orthorhombic HfO4Si (Cmmm), neutral V_Si center, 24-atom host supercell, chemical potentials taken from the elemental phases by GGA-PBE -> defect formation energy 11.6 eV
Mg2CdZnO4 (P3m1) by MACE-MPA-0+D3(BJ) (machine-learned potential) -> shear modulus (Hill average) 33.85 GPa, Young's modulus (Hill average) 92.43 GPa, elastic constant C11 160.2 GPa, elastic constant C12 90.56 GPa, elastic constant C13 86.20 GPa, elastic constant C33 185.7 GPa